{"compound": "Ga6P2As3Sb", "space_group": "P-4m2", "system": "+2% biaxial strain in the (001) plane", "method": "B3PW91", "calculated energy gap [eV]": 1.45}
{"compound": "Hg3 S5 Zn2", "space_group": "R3m, no. 160", "method": "r2SCAN-L", "calculated energy gap [eV]": 0.29}
{"compound": "Al5N2P3", "space_group": "R3m", "system": "-2.4% uniaxial strain along [11-20]", "method": "HSE06", "calculated energy gap [eV]": 0.36}
{"compound": "S3 Se1 Te2 Zr3", "space_group": "Cm, no. 8", "system": "+3% biaxial strain in the (001) plane", "method": "r2SCAN+D3(BJ)", "calculated energy gap [eV]": 0.23}
{"compound": "Br1 Cl3 O1 Rb1 V1", "space_group": "P1, no. 1", "method": "HSE06", "calculated energy gap [eV]": 2.26}
{"compound": "Cu3 S2 Tl1", "space_group": "P-3m1, no. 164", "system": "on the lattice of KCu3S2", "method": "LDA", "remark": "doubtful: it relaxed to a cell whose proportions differ from the given one's by over 8%", "calculated energy gap [eV]": 0.48}
{"compound": "Cu1 Fe1 N1", "space_group": "P4/nmm, no. 129", "system": "at 8 GPa", "method": "r²SCAN", "calculated energy gap [eV]": 0.00}
{"compound": "C2 Mo1 N2 Ti3", "space_group": "P4mm, no. 99", "method": "r²SCAN", "calculated energy gap [eV]": 0.00}